{"formula": "MgV2O2F8", "case": "neutral V vacancy in a sheet, 26-atom cell", "xc": "DFT (PBEsol)", "remark": "doubtful", "E_vac − E_VBM [eV]": 9.23}
{"formula": "Ca₂CoCuO₄", "sg": "Cmmm, #65", "xc": "r2SCAN meta-GGA", "remark": "doubtful", "formation enthalpy [eV/atom]": -1.99}
{"formula": "1T-S₂Ti", "sg": "P3̄m1, #164", "case": "Hf_Ti defect, on 1 of 9 sublattice sites", "xc": "HSE06+D3(BJ)", "calculated width of the largest electronic gap close to E_F [eV]": 0.724, "calculated E_gap (HOMO-LUMO) [eV]": 0.724, "measured": "undoped S2Ti (CdI2 type, P-3m1): band gap 0.3 eV (single crystal)"}
{"formula": "O₃SnTi", "sg": "P1̄, #2", "case": "Bi_Sn defect, on 1 of 6 sublattice sites", "xc": "r2SCAN meta-GGA", "M_tot per cell [μ_B]": 1, "largest on-site spin moment [μ_B]": 0.410}
{"formula": "Br₃InMg", "sg": "Pnma, #62", "case": "Te_Br defect (1-fold site), x_Te = 8.33%", "xc": "DFT-LDA", "remark": "doubtful", "calculated width of the largest electronic gap close to E_F [eV]": 0.680}
{"formula": "SrMgRh2Ge2", "sg": "P4mm", "case": "neutral Rh vacancy, 24-atom cell", "xc": "BEEF-vdW", "near-Fermi-level density of states (DOS, window half-width ≈ 0.4 eV) [states/eV per atom]": 0.451}
{"formula": "Ge₂IrTi₂", "sg": "P4/mnc, #128", "case": "Hᵢ× defect, 40-site supercell", "xc": "r2SCAN meta-GGA", "maximum change in position of a host atom [angstrom]": 0.105}
{"formula": "C₃Si₂Ti", "sg": "P3m1, #156", "xc": "DFT-LDA", "remark": "doubtful: it includes the strain energy of another functional's geometry", "formation enthalpy [eV/atom]": -0.12}
{"formula": "BaCuO₇P₂", "sg": "P1̄, #2", "case": "V_O× defect (site 2 of 7), 44-atom cell, chemical potentials of the pure elements", "xc": "SevenNet-l3i5 (machine-learned potential)", "formation energy [eV]": 3.69}
{"formula": "ordered GeS₀.₅Te₀.₅", "sg": "P2₁/m, #11", "case": "(010) facet, 4.0-Å-thick slab", "xc": "DFT-LDA", "E_vac − E_VBM [eV]": 4.90}
{"formula": "Zn7HgSe2Te4S2", "sg": "P1", "xc": "HSE06 hybrid DFT", "calculated E_g [eV]": 1.56}
{"formula": "Ba₃Ge₂In₂", "sg": "Immm, #71", "xc": "r2SCAN+SOC", "near-Fermi-level density of states (DOS, window half-width ≈ 0.2 eV) [states/eV per atom]": 0.363}
{"formula": "Au₂CaSr₂", "sg": "P4/mbm, #127", "xc": "MS-B86bl", "near-Fermi-level density of states (DOS, window half-width ≈ 0.4 eV) [states/eV per atom]": 0.577}
{"formula": "Au₃Ir₃La₈Rh", "sg": "R3̄m, #166", "case": "V_Ir× defect, 30-site supercell", "xc": "r2SCAN meta-GGA", "near-Fermi-level density of states (DOS, window half-width ≈ 0.4 eV) [states/eV per atom]": 0.685}
{"formula": "O₄PtSn", "sg": "Cmmm, #65", "case": "(010) facet, 6.6-Å-thick slab", "xc": "DFT (PBEsol)", "remark": "doubtful", "work function φ [eV]": 6.27}
{"formula": "ScBiS2", "sg": "C2/c", "case": "(010) surface, 9.1 Å film", "xc": "HSE06 hybrid DFT", "calculated E_g [eV]": 0.00}